DFT results

bare Ru(0001), surface Ru atom (bonded to 9 Ru, and to Sn of the adsorbate; level with the adsorbate-free surface's top heavy atom) beside reacted Sn(NMe2)4 (split into C6H18N3Sn (on Ru) and C2H6N (on Ru)), coverage 0.99 per nm² by r2SCAN on r2SCAN+rVV10 geometries (remark: other products may be lower) => ground-state Bader charge of Ru -0.20 e, QTAIM charge of Ru in the presence of the core hole, including the hole's charge -0.47 e
asymmetric (2 -3 5)/(-1 0 -1) boundary between MnP-type NiSi grains misoriented by 104° with oxygen in interstitial boundary sites, site ranked 141 of 156 by stability with a machine-learned interatomic potential (1 = most stable), 0.79 solute atoms/nm² by RPBE (remark: not checked against measurements; may depend on the cell's size) => ΔE_seg relative to the lowest-energy bulk site in NiSi (negative values favor segregation) -0.21 eV
monoclinic hafnia, defect pair of interstitial H and interstitial N (H_i–N_i), overall spin moment 0 μB when the defect charge is 0, 1 μB when it is -1 by HISS + one-dimensional multiphonon theory with HSE06 coupling (remark: a lower electronic state was found; one charge is never the lowest (negative U); the host also self-traps holes; other routes probably dominate; such values missed their lab check badly, and real capture can be far faster) => hole trapping cross-section at 300 K, direct multiphonon mechanism, trap charge -1 before capture 1.4e-19 cm²
the aqueous conversion of [Mn(C6H5N3)(H2O)5]²⁺ (octahedral, sextet, ligand bound by 1 ring N, protonated at ring N) to [Mn(C6H5N3)(H2O)4]²⁺ (trigonal bipyramidal, sextet, ligand bound by 1 ring N, protonated at ring N), balanced by liquid water; ligand, in any protonation state: benzotriazole by PBE0-D3(BJ)/SMD//B3LYP-D4 with no outer waters (remark: not checked against measurements) => standard ΔG at 25 °C 13.5 kJ/mol